First-principles data

Al6PAs2Sb3 (Pm); GGA-PBEsol; computed E_g 0.58 eV